{"compound": "YScAs", "space_group": "P4/nmm", "system": "(101)-oriented surface, 10.8 Å film", "method": "HSE", "remark": "doubtful: it includes the strain energy of another functional's geometry", "E_surf [J/m^2]": 1.6}
{"compound": "SrMg5P4", "space_group": "P-3m1", "system": "(11-20) surface, 6.3 Å film", "method": "GGA-PBEsol", "E_surf [J/m^2]": 1.0}
{"compound": "Ti6RhCu", "space_group": "I4/mmm", "system": "(100) surface, 10.6 Å film", "method": "LDA", "remark": "doubtful: it includes the strain energy of another functional's geometry", "E_surf [J/m^2]": 2.3}
{"compound": "PdNiGeSi", "space_group": "Pmn2_1", "system": "(100)-oriented surface, 5.0 Å film", "method": "r²SCAN", "E_surf [J/m^2]": 1.3}
{"compound": "Cs2OsCl5Br", "space_group": "I4mm", "system": "(100)-oriented surface, 14.6 Å film", "method": "r²SCAN", "remark": "doubtful: the reference from which the result counts may be unsound", "E_surf [J/m^2]": 0.1}
{"compound": "Sr4Mg3Al", "space_group": "P4/mmm", "system": "(110)-oriented surface, 11.4 Å film", "method": "SevenNet-0 (machine-learned potential)", "E_surf [J/m^2]": 0.2}
{"compound": "NaAgIn2Te4", "space_group": "I-42m", "system": "(100) surface, 6.4 Å film", "method": "GGA-PBEsol", "E_surf [J/m^2]": 0.5}
{"compound": "La3In2Ge", "space_group": "P-3m1", "system": "(10-10) surface, 14.0 Å film", "method": "vdW-DF3-opt1", "remark": "doubtful: it includes the strain energy of another functional's geometry", "E_surf [J/m^2]": 1.0}
{"compound": "SrPtZn", "space_group": "P-6m2", "system": "(11-20) surface, 4.3 Å film", "method": "HSE12s+SOC", "remark": "doubtful: it includes the strain energy of another functional's geometry", "E_surf [J/m^2]": 0.7}
{"compound": "Nb2Ru6B", "space_group": "Fm-3m", "system": "(111)-oriented surface, 13.6 Å film", "method": "HSE12", "remark": "doubtful: it includes the strain energy of another functional's geometry", "E_surf [J/m^2]": 3.1}
{"compound": "Co4Ni5", "space_group": "I4/mmm", "system": "(001) surface, 5.2 Å film", "method": "HISS", "remark": "doubtful: it includes the strain energy of another functional's geometry", "E_surf [J/m^2]": 1.0}
{"compound": "Co3AlSi5", "space_group": "C2/c", "system": "(110)-oriented surface, 9.7 Å film", "method": "HSEsol", "remark": "doubtful: it includes the strain energy of another functional's geometry", "E_surf [J/m^2]": 2.5}
{"compound": "K2CaBr4", "space_group": "C2/m", "system": "(100)-oriented surface, 12.2 Å film", "method": "HSE", "E_surf [J/m^2]": 0.1}
{"compound": "AgCuSnTe3", "space_group": "P2_1/m", "system": "(010)-oriented surface, 8.6 Å film", "method": "GGA-PBEsol", "E_surf [J/m^2]": 0.4}
{"compound": "Hf4CN", "space_group": "I4_1md", "system": "(100)-oriented surface, 7.5 Å film", "method": "GGA-PBEsol", "E_surf [J/m^2]": 2.5}
{"compound": "BeTlCl3", "space_group": "C2/m", "system": "(001)-oriented surface, 10.5 Å film", "method": "LDA", "remark": "doubtful: it includes the strain energy of another functional's geometry", "E_surf [J/m^2]": 0.1}